Ag2HgSnS3Te(010) surface (space group Cm, no. 8), 8.2 Å film | r2SCAN meta-GGA | computed smallest direct gap 1.716 eV
Ga5AlP4As2 (space group Cm, no. 8) | HISS+SOC | computed smallest direct gap 2.467 eV | hole mass (harmonic mean over directions) 0.228 m_e
CdZn4Se4Te (space group R3m), (11-20) surface, 6.1 Å film | GGA-PBEsol | computed smallest direct gap 1.773 eV
In4GaP5(100) surface (space group I-4, no. 82), 9.1 Å film | HSE06 hybrid DFT | computed smallest direct gap 1.763 eV; vs expt.: bulk Ga0.2In0.8P (alloy, F-43m): band gap 1.54 eV (single crystal, 300 K, direct, absorption)